Computed values

crystal & symmetry & functional & result \\
\hline
orthorhombic GaPoCl & No. 58 & r²SCAN+rVV10 & hole density of states mass 0.58 m_e; effective density of valence states at 300 K 1.1e+19 per cm³; distance to the next valence band 0.00 eV \\
monoclinic Sn3Se2Cl2 & No. 12 & r²SCAN+rVV10 & hole density of states mass 0.95 m_e; effective density of valence states at 300 K 2.3e+19 per cm³; distance to the next valence band 0.76 eV \\
monoclinic PdAu2F8 & No. 12 & r²SCAN+rVV10 & hole density of states mass 3.7 m_e; effective density of valence states at 300 K 1.8e+20 per cm³; distance to the next valence band of its spin 0.60 eV \\
monoclinic BaSb2O4 & No. 12 & r²SCAN+rVV10 & hole density of states mass 5.6 m_e; effective density of valence states at 300 K 3.3e+20 per cm³; distance to the next valence band 0.06 eV \\
YCl4 & C2/m & r²SCAN+rVV10 & hole density of states mass 19 m_e; effective density of valence states at 300 K 2.1e+21 per cm³; distance to the next valence band 0.04 eV \\
orthorhombic NaI·H2O & No. 51 & r²SCAN+rVV10 & hole density of states mass 2.4 m_e; effective density of valence states at 300 K 9.3e+19 per cm³; distance to the next valence band 0.00 eV \\
monoclinic BiScCl6 & No. 5 & r²SCAN+rVV10 & hole density of states mass 6.9 m_e; effective density of valence states at 300 K 4.6e+20 per cm³; distance to the next valence band 0.38 eV \\
alpha-Hf(HPO4)2·H2O & - & r²SCAN+rVV10 & hole density of states mass 9.3 m_e; effective density of valence states at 300 K 7.1e+20 per cm³; distance to the next valence band 0.00 eV \\
triclinic YPSe2S2 & No. 2 & r²SCAN+rVV10 & hole density of states mass 3.0 m_e; effective density of valence states at 300 K 1.3e+20 per cm³; distance to the next valence band 0.09 eV \\
monoclinic GaCrTe3 & No. 11 & r²SCAN+rVV10 & hole density of states mass 0.80 m_e; effective density of valence states at 300 K 1.8e+19 per cm³; distance to the next valence band of its spin 0.15 eV \\
triclinic Li2TeO3 & No. 2 & r²SCAN+rVV10 & hole density of states mass 6.9 m_e; effective density of valence states at 300 K 4.5e+20 per cm³; distance to the next valence band 0.42 eV \\
NdIBr2 & C2/m & r²SCAN+rVV10 & hole density of states mass 1.4 m_e; effective density of valence states at 300 K 4.2e+19 per cm³; distance to the next valence band 0.10 eV \\